First-principles data

orthorhombic ThNi2P2 (Pnma, #62) by r2SCAN => thorium electric field gradient (Vzz) -7.56 ×10²¹ V/m², EFG asymmetry parameter η at the Th site 0.39, magnitude of e²qQ/h at the Th site 568 MHz, highest NQR transition frequency for Th 166 MHz
monoclinic Na2Sr3Br8 (C2/m, #12) by r²SCAN+rVV10 => theoretical minimum direct band gap 4.97 eV
Sr6Br5Cl7 (Amm2) by r²SCAN+rVV10 => c-axis hole mass mh,c 3.0 m₀, hole effective mass along the b axis 4.4 m₀, mh* along a 4.9 m₀
PuReB2 (Pnma) by r2SCAN => magnitude of the Pu spin magnetic moment with spin-orbit coupling 3.91 μB
hexagonal Y6RhAl2 (P-62m, #189) by r2SCAN => formation enthalpy -0.42 eV atom⁻¹
monoclinic Pd3Au2Bi2 (C2/m, #12) by r2SCAN => L* 81, redness (a*) 0.00, b* 1, CIELAB chroma C* 1
orthorhombic Ba2CaWN4 (Fddd, #70) by r2SCAN => calcium electric field gradient (Vzz) 3.10 ×10²¹ V/m², EFG asymmetry parameter η at the Ca site 0.75, magnitude of e²qQ/h at the Ca site 3.06 MHz, highest NQR transition frequency for Ca 0.616 MHz, tungsten electric field gradient (Vzz) -5.91 ×10²¹ V/m², EFG asymmetry parameter η at the W site 0.57
triclinic GaTeSe2 (P1, #1) by r²SCAN+rVV10 => hole effective mass along a direction 22° from [1−1−1] 0.89 m₀, hole mass 6° off the a-axis 2.1 m₀, effective mass of holes at 11° to the ac-plane normal 3.0 m₀
tetragonal CrMnRh2 (P4/mmm, #123) by r2SCAN => formation enthalpy -0.29 eV atom⁻¹
orthorhombic MgZrZnIn (Pmmm, #47) by r2SCAN => cell volume per atom 19.6 Å³/atom
rhombohedral Ag6ThBr12 (R-3, #148) by r²SCAN+rVV10 => D(EF) 0.29 per eV per atom
tetragonal LaMg2SnSi (I4mm, #107) by r2SCAN => ρλ product along the least favorable axis 25.2 ×10⁻¹⁶ Ω m²